{"formula": "tetragonal Al5Co4Pt", "sg": "P4/mmm", "xc": "hybrid DFT (HSE06)", "volume [Å³/atom]": 11.8}
{"formula": "SrPb2Bi", "sg": "P4/mmm", "case": "+1.6% biaxial strain in the (110) plane", "xc": "hybrid DFT (HSE06)", "volume [Å³/atom]": 32.4}